Simulation summary

At the r2SCAN level, an In atom (bonded to 5 O; 3.87 Å from the defect) at an O vacancy (charge 0; the missing O was bonded to 3 In; nearest metals In at 1.8 Å, In at 2.3 Å, In at 2.3 Å, Ga at 3.6 Å and Zn at 3.6 Å) in amorphous InGaZnO4 of low density (5.53 g/cm³) (remark: such values missed their lab check, which had only other elements; a learned potential made the glass) shows a ¹¹⁵In C_Q of -174 MHz and an electric-field-gradient (EFG) asymmetry η of 0.67.
According to r2SCAN, an In atom (bonded to 6 O; to 5 O without the defect; 3.85 Å from the defect) at interstitial H (charge -1; as H on metal; nearest metals Zn at 1.6 Å, In at 1.8 Å, In at 3.2 Å, In at 3.4 Å and Ga at 3.5 Å) in amorphous In-Ga-Zn oxide (In:Ga:Zn = 2:1:1) (remark: such values missed their lab check, which had only other elements; a learned potential made the glass; usually not the lowest form at this charge; includes a lasting rearrangement of the glass) has a ¹¹⁵In C_Q of 172 MHz and an electric-field-gradient (EFG) asymmetry η of 0.55.
According to HSE06 on r2SCAN geometries, an In atom (bonded to 6 O at 2.09 to 2.26 Å) in amorphous phase of In-Ga-Zn-O with 3:1:2 cation stoichiometry (defect-free, quenched sample 2) (remark: such values missed their lab check, which had only other elements; a learned potential made the glass; the sign means little, as η is near 1) has a ¹¹⁵In C_Q of 129 MHz.
According to LAK on r2SCAN geometries, an In atom (neighbours O at 2.04, 2.10, 2.13 and 2.25 Å; nearest metal In at 3.13 Å; 3.85 Å from the defect) at an O vacancy (charge +2; the missing O was bonded to 4 In; nearest metals In at 2.1 Å, In at 2.2 Å, In at 2.3 Å, In at 2.7 Å and In at 3.5 Å) in amorphous In2O3 (remark: such values missed their lab check, which had only other elements; a learned potential made the glass; the structure isn't a minimum in HSE06; includes a lasting rearrangement of the glass) has a ¹¹⁵In C_Q of -360 MHz and an electric-field-gradient (EFG) asymmetry η of 0.77.
According to HSE06 on r2SCAN geometries, an In atom (bonded to 5 O; to 6 O without the defect; 2.61 Å from the defect) at an O vacancy (charge 0; the missing O was bonded to 2 In and 3 Zn; nearest metals Zn at 1.7 Å, In at 2.0 Å, Zn at 2.2 Å, Zn at 2.6 Å and In at 2.6 Å) in amorphous ternary oxide containing indium and zinc in a mole ratio of 1 to 1 (remark: such values missed their lab check, which had only other elements; a learned potential made the glass) has a ¹¹⁵In C_Q of 154 MHz.
According to r2SCAN, an In atom (bonded to 6 O; 3.74 Å from the defect) at an O vacancy holding one H (charge -1; as H on metal; the missing O was bonded to 3 In; nearest metals In at 1.8 Å, In at 1.9 Å, In at 2.1 Å, Ga at 3.5 Å and In at 3.7 Å) in amorphous In-Ga-Zn oxide (In:Ga:Zn = 3:1:1) (remark: such values missed their lab check, which had only other elements; a learned potential made the glass; it may ionize in a larger cell; metals trap two of the electrons, and in HSE06 such forms are almost never as stable as charge +1) has a ¹¹⁵In C_Q of -125 MHz and an electric-field-gradient (EFG) asymmetry η of 0.41.
At the r2SCAN level, an In atom (bonded to 5 O; to 6 O without the defect; 2.58 Å from the defect) at interstitial H (charge -1; as a hydroxyl; nearest metals Zn at 2.4 Å, In at 2.6 Å, In at 2.6 Å, In at 3.0 Å and In at 3.0 Å) in amorphous In-Ga-Zn oxide (In:Ga:Zn = 4:2:3) (remark: such values missed their lab check, which had only other elements; a learned potential made the glass; it may ionize in a larger cell; metals trap two of the electrons, and in HSE06 such forms are almost never as stable as charge +1; includes a lasting rearrangement of the glass) shows a ¹¹⁵In C_Q of 173 MHz and an electric-field-gradient (EFG) asymmetry η of 0.82.
At the r2SCAN level, an In atom (bonded to 5 O; 3.66 Å from the defect) at an O vacancy holding one H (charge -1; as H on metal; the missing O was bonded to 1 In and 2 Ga; nearest metals Ga at 1.8 Å, In at 2.0 Å, Ga at 2.7 Å, Ga at 3.0 Å and Ga at 3.5 Å) in amorphous ternary oxide containing indium and gallium in a mole ratio of 3 to 1 (remark: such values missed their lab check, which had only other elements; a learned potential made the glass; it may ionize in a larger cell; metals trap two of the electrons, and in HSE06 such forms are almost never as stable as charge +1) shows a ¹¹⁵In C_Q of 224 MHz and an electric-field-gradient (EFG) asymmetry η of 0.40.
At the r2SCAN level, an In atom (bonded to 6 O; 3.30 Å from the defect) at an O vacancy holding one H (charge +1; as H on metal; the missing O was bonded to 3 In and 1 Zn; nearest metals Zn at 1.6 Å, In at 2.1 Å, In at 2.6 Å, Zn at 3.0 Å and In at 3.0 Å) in amorphous phase of In-Ga-Zn-O with 5:1:3 cation stoichiometry (remark: such values missed their lab check, which had only other elements; a learned potential made the glass) shows a ¹¹⁵In C_Q of -100 MHz and an electric-field-gradient (EFG) asymmetry η of 0.84.
According to LAK on r2SCAN geometries, an In atom (bonded to 5 O at 2.09 to 2.15 Å) in amorphous phase of In-Ga-Zn-O with 2:1:2 cation stoichiometry (defect-free, quenched sample 4) (remark: such values missed their lab check, which had only other elements; a learned potential made the glass) has a ¹¹⁵In C_Q of 193 MHz.
According to r2SCAN, an In atom (bonded to 6 O at 2.14 to 2.32 Å) in amorphous In-Ga-Zn oxide (In:Ga:Zn = 2:2:1) (defect-free, quenched sample 1) (remark: such values missed their lab check, which had only other elements; a learned potential made the glass) has a ¹¹⁵In C_Q of 122 MHz and an electric-field-gradient (EFG) asymmetry η of 0.67.
At the LAK on r2SCAN geometries level, an In atom (bonded to 4 O; 3.11 Å from the defect) at an O vacancy (charge +2; the missing O was bonded to 3 In; nearest metals In at 2.3 Å, In at 2.3 Å, In at 2.5 Å, In at 3.1 Å and In at 3.2 Å) in amorphous phase of In-Ga-Zn-O with 10:1:1 cation stoichiometry (remark: such values missed their lab check, which had only other elements; a learned potential made the glass) shows a ¹¹⁵In C_Q of 168 MHz.